* two-layer WSSe stack with atomic planes S, W, Se, Se, W, S from bottom to top, in AbA AbA stacking, 8 GPa out-of-plane compression, bottom-to-top site notation, anions capitalized: r²SCAN+rVV10 (remark: not checked against measurements) energy (enthalpy) relative to AbA BcB stacking 299.70 meV per unit cell, interlayer spacing between the facing atomic planes 3.311 Å
* a bilayer of MoSSe (Se-Mo-S from the bottom) on MoSSe (S-Mo-Se from the bottom) midway between AbA BcB and AbA CaC stacking, under a vertical pressure of 1 GPa, sites lettered from the bottom, anions in capitals: r²SCAN+rVV10 (remark: not checked against measurements) energy (enthalpy) relative to AbA BcB stacking 18.86 meV per unit cell, interlayer spacing between the facing atomic planes 3.280 Å